| crystal | space group | system | functional | remark | result | expt. |
|---|---|---|---|---|---|---|
| SrYCuTe₃ | Cmcm | - | r2SCAN+rVV10 | another defect is cheaper | minimum site-exchange energy of two unlike atoms 1.22 eV | - |
| orthorhombic perovskite HoGaO₃ | - | (140) surface | r²SCAN | - | surface energy 1.63 J/m² | - |
| Li₄F₃ | R3̄m | - | r²SCAN | - | shear modulus 26 GPa; E-modulus 66 GPa | - |
| bixbyite indium sesquioxide | Ia3̄ | hydrogen interstitial defect (Hᵢ) | derived from the study of a defect (r2SCAN, against HSE06's band edges), and from the study of self-trapping (r2SCAN, with the carrier's self-interaction removed) | - | energy cost of replacing a hole with a proton -1.46 eV | - |
| TiPd₂Cu | Pmmn | (001) surface | r²SCAN | - | surface energy 1.61 J/m² | - |
| Ba₃Ti₂O₆ | I4/mmm | - | r²SCAN | - | ΔH_f -3.10 eV atom⁻¹ | - |
| CsAuSe₂ | P4/mbm | - | r²SCAN | - | bulk modulus 22 GPa | - |
| antiperovskite Tb₃AlC | - | - | r²SCAN | - | bulk modulus 81 GPa | - |
| BaYCuTe₃ | Cmcm | (130) surface | HSE06, as a correction to r2SCAN+rVV10 | about 1.0 eV more on a face of like energy | IP_HSE06 4.32 eV; electron affinity χ calculated with HSE06 3.14 eV | - |
| ordered Mg₀.₈Cd₀.₂Se | P3m1 | - | r2SCAN+rVV10 | - | density ρ 3.79 g/cm³; decomposition energy (negative if stable) 14 meV/atom; cohesive energy per atom 3.51 eV atom⁻¹ | - |
| TiTa₂C₂ | C2/c | hydrogen interstitial defect (Hᵢ) | r²SCAN | - | binding energy of an extra hydrogen atom to the host lattice 0.52 eV; volume occupied by a single inserted H atom -0.2 Å^3; difference in total cell magnetic moment (with minus without one interstitial H atom) 0.00 μB | - |
| AgGaTe₂ (silver gallium ditelluride) | I4̄2d | (110) surface | r2SCAN+rVV10 | - | ionization potential 5.39 eV | - |
| ilmenite-type silver metaantimonate | - | - | r²SCAN | - | magnetization M 0.00 μB/atom | - |
| Sr2MgBi2 | Cmc21 | - | HSE06 with spin-orbit coupling | - | theoretical electronic band gap 0.47 eV | - |
| Y₃Fe₂Ge₇ | C2/m | - | r²SCAN | - | shear modulus 44 GPa; E-modulus 112 GPa | - |
| NaLaTe₂ | P2₁/m | - | r²SCAN | - | density ρ 5.35 g/cm³; cohesive energy per atom 3.96 eV atom⁻¹ | - |
| ordered Mg₀.₄Cd₀.₆Se | I4̄m2 | - | HSE06 | - | theoretical smallest direct band-gap energy E_g,dir 2.19 eV; density ρ 4.64 g/cm³; decomposition energy (negative if stable) 4 meV/atom | - |
| rutile FeF2 | P42/mnm | - | r²SCAN | - | magnetization M 0.00 μB/atom | FeF2 (amorphous): saturation moment per atom = 1.3 μB (film, approximate; saturated at high field, below 21 K, magnetization) |
| Sc4ZrN5 | Immm | (010) surface | r²SCAN | - | vacuum work function 2.37 eV | - |
| fergusonite holmium orthotantalate | C2/c | - | r²SCAN | - | electronic dielectric constant 4.32; lowest zone-centre optical mode frequency 107 cm⁻¹; highest optical phonon frequency for q → 0 including the nonanalytic term 829 cm⁻¹ | - |
| SrMg2P2 | P-3m1 | - | HSE06 | - | cell volume per atom 23.1 Å3/atom | - |
| Zr₂Ti₂GaC₃ | P6₃/mmc | - | r²SCAN | - | bulk modulus 172 GPa | - |
| TcIr₃ | P6₃/mmc | (0001) surface | BEEF-vdW, on RPBE's structures | - | O adsorption energy (BEEF-vdW) 0.07 eV; BEEF-vdW adsorption energy of CO -1.69 eV; ΔE_O* − ΔE_CO* (BEEF-vdW) 1.76 eV | - |
| Ag₃BiSe₄ | P2₁/c | - | r2SCAN+rVV10 | - | cell volume per atom 24.1 Å3/atom | - |
| Mo₃B | Cmcm | - | r²SCAN | - | shear modulus 118 GPa; E-modulus 310 GPa | - |
| B1 tantalum monocarbide | - | - | r²SCAN | - | density ρ 14.43 g/cm³; cohesive energy per atom 8.44 eV atom⁻¹; N(E_F) 0.299 per eV per atom | density = 14.53 g/cm³ (rock-salt (B1), X-ray diffraction), cohesive energy = 8.49 eV per atom (NaCl type) |
| Ba2PbUO6 | R-3 | - | r2SCAN+rVV10 | - | ΔH_f -2.95 eV atom⁻¹ | - |
| BiCo₂O₆ | P3̄1m | (0001) surface | r2SCAN+rVV10 | - | surface energy 0.91 J/m² | - |
| Ca₈Zr₃OsO₁₆ | C2/m | - | HSE06 | - | theoretical electronic band gap 2.33 eV | - |
| Pt₂Si (diplatinum silicide) | I4/mmm | cobalt interstitial defect (Coᵢ) | r²SCAN | - | binding energy of an extra cobalt atom to the host lattice -1.47 eV; volume occupied by a single inserted Co atom 6.0 Å^3; difference in total cell magnetic moment (with minus without one interstitial Co atom) 1.54 μB | - |
| B20 nickel monosilicide | P2₁3 | (100) surface, slab: large | the study of adsorption in BEEF-vdW (on RPBE's structures) | - | BEEF-vdW error estimate for E_ads(H) 0.05 eV | - |
| LiPrO₂ | P2₁/c | - | HSE06 | 4f levels left out | theoretical electronic band gap 4.96 eV | - |